First-principles data

2H-molybdenum disulfide, silver-on-molybdenum substitution (Ag_Mo); HSE06 (remark: less sure for a partly filled d or f shell); charge-state transition level (0/-1) under the CBM 0.82 eV
cuprous oxide (Pn3̄m, no. 224), chlorine-on-oxygen substitution (Cl_O), spin state with total moment 1 μB for defect charge 0 and 0 μB for defect charge -1, metastable form of the defect at charge -1; HISS (remark: it has rearranged away from the named sites; one charge is never the lowest (negative U); this method missed its lab check); charge-state transition level (0/-1) referenced to the VBM 1.90 eV; charge-state transition level (0/-1) under the CBM 0.96 eV
a-In-Ga-O (cation ratio In:Ga = 3:1), O atom (neighbours Ga at 1.86 Å (which has 4 O), In at 2.23 Å (5 O), In at 2.26 Å (6 O), In at 2.59 Å (6 O); 2.4 Å from the defect) at an O vacancy (charge +2; the missing O was bonded to 3 In and 1 Ga; nearest metals In at 1.9 Å, In at 2.2 Å, Ga at 2.4 Å, In at 2.6 Å and In at 3.3 Å), broadened by 1 eV, energy scale aligned to the experimental peak of ZnO; r²SCAN with half a core hole (remark: not checked against measurements; a learned potential made the glass); O K-edge XAS peak cross-section (1st of 3 peaks) 1.46 Mb; O K-edge XANES peak height (absolute cross section, 2nd of 3 peaks) 0.92 Mb; O K-edge XANES intensity at the top of peak 3 of 3 (as a cross section) 0.45 Mb
V_O near the a-HfO₂/1L-WS₂ interface, 6.1 Å into the amorphous HfO2 from interface 1, total charge 0, reaction: the O vacancy + H2 → 2 H on its cations; HISS + transition-state theory with a kT/h prefactor (remark: one path at one site in one model; the H2 is bound to the site; not checked against measurements); log10(k_reverse [s⁻¹]) at 125 °C, incl. ZPE -10.4; log10(k_reverse [s⁻¹]) at 400 °C, incl. ZPE -0.7
a-Ga-Zn-O (cation ratio Ga:Zn = 5:1), O atom (bonded to 2 Ga; to 3 Ga without the defect; 2.06 Å from the defect) at an O vacancy (charge +2; the missing O was bonded to 4 Ga; nearest metals Ga at 2.0 Å, Ga at 2.1 Å, Ga at 2.3 Å, Ga at 2.4 Å and Ga at 3.6 Å); r2SCAN (remark: such values missed their lab check; a learned potential made the glass); NQCC C_Q for ¹⁷O -5.67 MHz; quadrupolar asymmetry parameter ηQ 0.62
reaction IrCp(CO)2* → IrCp(CO)* + CO* on Ir(111) precovered with 5.0 O per nm², surface cell area 1.61 nm²; rev-vdW-DF2 (remark: this method missed its lab check on clean surfaces' barriers; an adsorbate's ring lies on the surface, and has nearly left its metal); reaction barrier measured from the adsorbed reactant 0.54 eV
gaseous AsH2Et, name: ethylarsine; binary-encounter-Bethe (BEB) theory on G0W0 levels//ωB97X-D3(BJ) (remark: not checked against measurements); electron-impact ionization rate constant (Maxwellian EEDF, Te = 2 eV) 3.3e-16 m³/s; electron-impact ionization rate constant (Maxwellian EEDF, Te = 3 eV) 2.6e-15 m³/s; electron-impact ionization rate constant (Maxwellian EEDF, Te = 5 eV) 1.7e-14 m³/s; electron-impact ionization rate constant (Maxwellian EEDF, Te = 10 eV) 8.4e-14 m³/s
elementary step Si₂H₆* ⟶ SiH₃SiH₂* + H* on a Rh(111) surface precovered with hexafluoroacetylacetonate at 1.3 nm⁻², 1.57 nm² cell, hfac: hexafluoroacetylacetonate; harmonic transition-state theory on r²SCAN+rVV10//rev-vdW-DF2 (remark: the same calculation in rev-vdW-DF2 missed its lab check on clean surfaces' barriers; no saddle was found on the path; the slab's lower magnetic state isn't used; further bonds break past the saddle); log10 kb (s⁻¹ per site, unit coverages) at 300 °C -16.6; log10 γ (reaction probability per gas-phase collision with the surface, no blocking by the layer, 300 °C) -0.4
GaN(10-10), with one NH2 on each top Ga and one H on each top N, Hf atom (in C6H18HfN3; bonded to 3 N, and to 2 N of the surface) of the adsorbed product of the step N-H* + Hf(NMe2)4 → N-Hf(NMe2)3* + HNMe2, coverage 1.01 per nm²; r²SCAN ΔSCF on r²SCAN+rVV10 geometries (remark: not checked against measurements; the product may have lower forms; less sure for a transition metal in a compound); XPS chemical shift of Hf 4f7/2 with respect to Hf bonded to 4 N in TDMAHf vapor -1.15 eV; initial-state contribution to the Hf 4f7/2 core-level shift relative to Hf bonded to 4 N in gaseous Hf(NMe2)4 -0.19 eV; screening contribution to the Hf 4f7/2 binding-energy shift relative to gas-phase tetrakis(dimethylamido)hafnium (Hf bonded to 4 N) -0.96 eV
low-cristobalite SiO₂(101) (single-silanol coverage: 4.9 nm⁻²), band of the torsion of OH bonded to Si (one mode per cell) at the reacting site before the step Si-O-H* + HfCl4 → Si-O-HfCl3* + HCl (earlier: SiCl4 binds at O-H and loses Cl as HCl, then H2O replaces the grafted group's Cl with OH, releasing HCl (three times)), cell area 1.6 nm²; rev-vdW-DF2 (remark: not checked against measurements; less sure, as it couples to atoms that were held); IIR per cell (E ⊥ surface) 0.6 km/mol
cubic zinc telluride, palladium-on-zinc substitution (Pd_Zn); r²SCAN+rVV10 (remark: this charge state isn't settled); shortest Pd–Te bond length, q = +1 2.65 Å; Pd off-site displacement, q = +1 0.08 Å; shortest Pd–Te bond length, q = 0 2.63 Å; Pd off-site displacement, q = 0 0.14 Å
hydrogen interstitial defect in a-In-Si-O, In/Si = 5/1, number of atoms: 155, sample index: 2, Fermi level: CBM, reference: ½H₂; r2SCAN (remark: a learned potential made the glass; not checked against measurements); formation energy at the most stable site in charge state +1 -1.48 eV; lowest formation energy over sites at charge -1, considering only hydride configurations at -1 0.58 eV
sinoite (disilicon dinitride oxide), boron–oxygen complex (B_Si–O_N), charge -1, spin 1/2, about C1 symmetry, nucleus: Si with 1 O at 1.65 Å and 3 N at 1.69 to 1.75 Å, 3.07 Å from the atom with the most spin; r²SCAN on HSE06 geometries (remark: this charge is never the stable one); spin density integrated over the atom's Voronoi cell 0.040 electrons
oxygen interstitial close to the amorphous HfO₂/amorphous SiO₂ interface, z = 3.4 Å into a-HfO₂ (z = 0 at interface 2), nearest bonded atoms 2 O at q = +2 and 4 Hf at q = -2; TASK (remark: one site in one model; a metastable level in HSE06; the glass itself may hold the carrier; not converged with the cell's size; its depth differs with its charge; the same calculation in HSE06 missed its lab check); (+2/+1) charge transition level above the a-HfO₂ VBM 0.41 eV
elementary step Mo(C₆H₆)₂* → Mo(C₆H₆)* + C₆H₆* on Mo(110) at an O precoverage of 11.4 nm⁻², surface cell area 1.75 nm²; optB88-vdW//rev-vdW-DF2 (remark: this method puts whole depositions too far uphill; includes a transfer of charge that depends on the cell, and is probably overstated; the layer rearranges into a higher form than its reference, and a lower one may exist; the layer has a lower arrangement that the search missed); energy change of the surface reaction, each species adsorbed on its own -0.79 eV
w-aluminum nitride, boron–magnesium complex (B_Al–Mg_Al), charge +1, Cs symmetry, local vibrational mode: the highest of 2, mainly a stretch of N-B; HSE06 at r²SCAN's lattice; harmonic vibrational frequency 1076 cm⁻¹
bare Si0.5Ge0.5(100), with buckled dimers (p(2×2)), O atom (bonded to H and O, and to Si of the surface) of intact adsorbed H2O2, coverage 0.82 per nm²; r²SCAN ΔSCF on r²SCAN+rVV10 geometries (remark: not checked against measurements; one random arrangement of the alloy; at best metastable, as a reacted form is lower); initial-state contribution to the O 1s XPS shift relative to O bonded to H and O in the isolated H₂O₂ molecule 2.89 eV
cubic La2O3 (Ia-3), Al on La's site, on the 24d site with 6 O neighbours at a mean 2.45 Å; r2SCAN; unpaired-electron count n_unp at a net charge of +2 0.0; unpaired-electron count n_unp at a net charge of 0 0.0; unpaired-electron count n_unp at a net charge of -1 1; unpaired-electron count n_unp at a net charge of -2 0.0; m_loc(Al), q = -1, PAW-sphere projection 0.00 μB
sphalerite-structure Al₀.₇₅Sc₀.₂₅N:(Zn,Hf) with 4.17 at.% Zn and 4.17 at.% Hf relative to all cations, fully relaxed, single Al₃₂Sc₁₂Hf₂Zn₂N₄₈ SQS; r²SCAN+rVV10 (remark: the same calculation in HSE06 missed its lab check); calculated energy gap (counting any defect levels) 2.67 eV
CH₂OH* on tmm-precovered Ru(101̄5) (2.2 tmm/nm²), 1.35 nm² cell, tmm: trimethylenemethane; rev-vdW-DF2 (remark: this method missed its lab check on clean surfaces; the layer rearranges into a lower form than its reference; the search may have missed a lower arrangement of the layer); energy of formation from CH₄(g), H₂O(g) and H₂(g) 0.76 eV; E_ads − E_ads(clean surface), positive if weaker 0.41 eV
anatase-phase TiO₂ in which 1 Ga and 1 V replace Ti atoms in a cell of 16 formula units, most favorable arrangement found, P1 symmetry, no external stress, a ≤ b in the ideal anatase frame; PBEsol (remark: not checked against measurements); cell parameter a 3.757 Å; lattice parameter b 3.771 Å; unit-cell dimension c 9.558 Å; formula-unit volume 33.86 Å³; maximum absolute deviation of the lattice angles α, β, γ from 90° 0.3 deg
SiO2 on the polar faces of 4H-SiC, added B atom (bonded to 3 C at 1.64 to 1.66 Å; 1.2 Å into the 4H-SiC from the interface at the Si face (0001) of 4H-SiC) at a Si dangling bond (backed by three C) with B in place of the Si (charge 0; 1.2 Å into the 4H-SiC from the interface at the Si face (0001) of 4H-SiC) in a stack; r²SCAN ΔSCF on HSE06 geometries (remark: atoms' shifts narrowly missed their lab check; one small model of the interface); B 1s XPS peak position in binding energy (4H-SiC VBM at zero, calibrated to one measured peak) 189.16 eV
gaseous GeH3(vinyl), name: vinylgermane; binary-encounter-Bethe (BEB) theory on G0W0 levels//ωB97X-D3(BJ) (remark: not checked against measurements); total ionisation cross section σ_ion for 100 eV electrons 9.40 Å²; total ionisation cross section σ_ion for 200 eV electrons 7.13 Å²; total ionisation cross section σ_ion for 500 eV electrons 4.04 Å²; total ionisation cross section σ_ion for 1000 eV electrons 2.41 Å²
surface reaction CH₃CH_ads → CH₃C_ads + H_ads on Ti₅Si₃(0001), Si/Ti termination; RPBE//rev-vdW-DF2 (remark: the program warned about an electronic state); reaction barrier measured from the adsorbed reactant 0.52 eV
a-InGaZnO (In:Ga:Zn = 1:4:1), O atom (bonded to 1 In and 2 Ga; 1.72 Å from the defect) at interstitial H (charge +1; as a hydroxyl; nearest metals Ga at 2.3 Å, Zn at 2.3 Å, Ga at 2.4 Å, Ga at 2.5 Å and In at 2.8 Å); LAK on r²SCAN geometries (remark: such values missed their lab check; a learned potential made the glass); NQCC C_Q for ¹⁷O 4.59 MHz
amorphous In-Ga-Zn oxide (In:Ga:Zn = 1:2:1), O atom (bonded to 1 In and 2 Zn; to 1 In, 1 Ga and 2 Zn without the defect; 2.49 Å from the defect) at an O vacancy with two H 2.2 and 4.7 Å away (charge +2; as one H on metal and a hydroxyl; the missing O was bonded to 2 In, 1 Ga and 1 Zn; the metals nearest to the vacant site are Zn at 2.0 Å, Ga at 2.1 Å, In at 2.5 Å, In at 2.9 Å and Ga at 3.2 Å); LAK on r²SCAN geometries (remark: such values missed their lab check; a learned potential made the glass); NQCC C_Q for ¹⁷O 4.64 MHz
ZrB2 (P6/mmm), Na migration by the vacancy mechanism, on Zr's site, paired with a vacancy of Zr; PBEsol on r²SCAN geometries (remark: the same calculation in r2SCAN missed its lab check; may not be converged with the cell's size; a lower, disordered structure isn't counted); Q at fixed vacancy concentration 5.51 eV
tantalum carbide (Fm3̄m, no. 225), V_Ta–Br complex, Br surrounded by 5 Ta and 9 C, with matrix C pushed off the regular sites; r2SCAN (remark: not checked against measurements; the small cell strains the interstitial, raising its energy); ZPE-uncorrected E_bind(Br_i–vacancy) with attraction taken as positive 4.85 eV; Eb of interstitial Br to the vacancy (with ZPE, Eb > 0 for attraction) 4.86 eV
isolated Fe atom adsorbed at the B-type ledge of Hf(0001) (triangular microfacet geometry); RPBE (remark: the same calculation in r2SCAN+rVV10 missed its lab check on barriers; the adatom is metastable, as it's lower once it enters or rearranges the surface; functionals disagree on its spin); Ea for hopping on the upper terrace 0.105 eV; hop barrier for an adatom attached at the step's foot, moving along the step 0.101 eV; step-down diffusion barrier via the hopping mechanism, relative to the upper-edge site 1.190 eV; additional step-edge barrier for hopping down, taken as descent saddle energy minus terrace saddle energy 0.977 eV; exchange barrier for interlayer transport down the step, measured from the upper-edge site 0.322 eV; Ehrlich–Schwöbel barrier via atomic exchange (saddle-point energy at the step minus that on the terrace) 0.109 eV
otherwise clean GaN(10-10), reaction CH3* + H* → CH4(g) (recombinative desorption) at two bonded surface atoms (B-CH3 and N-H), 1.32 nm² cell; transition-state theory on ωB97M-V//r²SCAN+rVV10 (remark: r2SCAN+rVV10 missed its lab check on barriers); log10(k/s⁻¹) at 700 °C 2.3; log10(k/s⁻¹) at 900 °C 4.2; log10(k/s⁻¹) at 1100 °C 5.6
rutile titanium dioxide (P4₂/mnm, no. 136), aluminum–gallium complex (Al_Ti–Ga_Ti), charge -2, atom: O with 1 Ti at 1.85 Å, 1 Al at 1.89 Å and 1 Ga at 1.97 Å, 1.9 Å from the defect; r²SCAN ΔSCF (remark: such values missed their lab check); binding-energy shift of the O 1s photoemission peak from its position in the defect-free material 0.01 eV; O 1s initial-state CLS vs. defect-free bulk -0.35 eV; final-state relaxation contribution to the O 1s BE shift from the perfect-lattice value 0.36 eV
hydrogen interstitial defect in a-In-Hf-O, In/Hf = 5/1, simulation cell of 155 atoms, sample ID 1; HISS + transition-state theory with r²SCAN prefactors (remark: a learned potential made the glass; the activation energy is too high, to judge by measurements on In-Ga-Zn oxides); base-10 logarithm of the defect diffusivity in cm²/s at 100 °C in the +1 charge state -20.0; base-10 logarithm of the defect diffusivity in cm²/s at 200 °C in the +1 charge state -16.0; base-10 logarithm of the defect diffusivity in cm²/s at 300 °C in the +1 charge state -13.4; base-10 logarithm of the defect diffusivity in cm²/s at 400 °C in the +1 charge state -11.5